DFT results

At the r2SCAN level, a neutral As-on-P antisite (site 1 of 2) in Ga3P2As [Cc] (36-atom cell) shows a mean radial displacement of the defect's first coordination shell (positive outward) of 0.061 Å and a greatest distance moved by any host atom of 0.065 Å.
According to r2SCAN, a neutral iridium monovacancy (v<sub>Ir</sub>) in IrV<sub>2</sub>Ti [No. 216] (32-atom supercell) (remark: doubtful) has a mean radial displacement of the defect's first coordination shell (positive outward) of -0.167 Å and a greatest distance moved by any host atom of 0.363 Å.
According to r2SCAN, a neutral sulfur monovacancy (VS) in tavorite FeLiSO<sub>4</sub>F (32-atom supercell) (remark: doubtful) has a mean radial displacement of the defect's first coordination shell (positive outward) of 0.106 Å and a greatest distance moved by any host atom of 2.280 Å.
According to r2SCAN, a neutral arsenic-on-nitrogen antisite (AsN) in In<sub>4</sub>NP<sub>2</sub>As [No. 6] (32-atom supercell) has a mean radial displacement of the defect's first coordination shell (positive outward) of 0.351 Å and a greatest distance moved by any host atom of 0.396 Å.
At the r2SCAN level, a neutral Mn vacancy (next to 3 Mn, 5 Ru and 6 V) in V2Mn3Ru3 [R3m] (32-atom cell) (remark: doubtful) shows a mean radial displacement of the defect's first coordination shell (positive outward) of -0.066 Å and a greatest distance moved by any host atom of 0.298 Å.
According to PBEsol, a neutral oxygen monovacancy (VO) in Bi<sub>4</sub>Ba<sub>3</sub>O<sub>12</sub> [No. 204] (38-atom supercell) has a mean radial displacement of the defect's first coordination shell (positive outward) of 0.051 Å and a greatest distance moved by any host atom of 0.500 Å.
At the r2SCAN level, a neutral Te-on-Se antisite in KScSeTe [R3m] (28-atom cell) shows a mean radial displacement of the defect's first coordination shell (positive outward) of 0.093 Å and a greatest distance moved by any host atom of 0.141 Å.
According to PBEsol, a neutral gallium monovacancy (VGa) in Ga<sub>2</sub>InTe<sub>4</sub> [No. 82] (35-atom supercell) has a mean radial displacement of the defect's first coordination shell (positive outward) of -0.213 Å and a greatest distance moved by any host atom of 0.241 Å.
According to r2SCAN, a neutral zirconium monovacancy (VZr) in Ti<sub>4</sub>ZrN<sub>2</sub> [No. 166] (28-atom supercell) (remark: doubtful: the cell, or its vacuum, may be too small for this result) has a mean radial displacement of the defect's first coordination shell (positive outward) of -0.016 Å and a greatest distance moved by any host atom of 1.446 Å.
At the r2SCAN level, a neutral titanium-on-cobalt antisite (TiCo) in CoCrTi<sub>2</sub> [No. 123] (32-atom supercell) shows a mean radial displacement of the defect's first coordination shell (positive outward) of 0.075 Å and a greatest distance moved by any host atom of 0.100 Å.
According to r2SCAN, a neutral germanium monovacancy (VGe) (site 1 of 2) in Y<sub>8</sub>Ge<sub>5</sub>Sn [No. 82] (28-atom supercell) has a mean radial displacement of the defect's first coordination shell (positive outward) of 0.039 Å and a greatest distance moved by any host atom of 0.137 Å.
According to r2SCAN, a neutral Co vacancy (next to 5 Co, 3 Ge and 3 Si) in Co7Ge2Si2 [P-6m2] (33-atom cell) has a mean radial displacement of the defect's first coordination shell (positive outward) of -0.050 Å and a greatest distance moved by any host atom of 0.201 Å.
At the r2SCAN level, a neutral bismuth monovacancy (VBi) in AlBiF<sub>6</sub> [No. 148] (32-atom supercell) shows a mean radial displacement of the defect's first coordination shell (positive outward) of 0.165 Å and a greatest distance moved by any host atom of 0.216 Å.
At the r2SCAN level, a neutral germanium monovacancy (VGe) (site 1 of 3) in Ge<sub>2</sub>Si [No. 20] (24-atom supercell) shows a mean radial displacement of the defect's first coordination shell (positive outward) of 0.005 Å and a greatest distance moved by any host atom of 0.737 Å.
According to r2SCAN, a neutral calcium monovacancy (VCa) in TiCa<sub>6</sub>O<sub>8</sub> [No. 225] (30-atom supercell) has a mean radial displacement of the defect's first coordination shell (positive outward) of 0.127 Å and a greatest distance moved by any host atom of 0.136 Å.
According to r2SCAN, a neutral Ta-on-Sc antisite in Ba3Sc2TaO9 [P-3m1] (30-atom cell) has a mean radial displacement of the defect's first coordination shell (positive outward) of -0.097 Å and a greatest distance moved by any host atom of 0.105 Å.